Q: What does GGA-PBEsol give for the point defect v_{Al}[0] in Zr₂VAl₃ (space group R3̄m) (24-atom supercell)?
A: The avg. 1NN radial relaxation around the defect (+ outward, − inward) is -0.060 angstrom and the max. displacement of host atoms is 0.125 angstrom.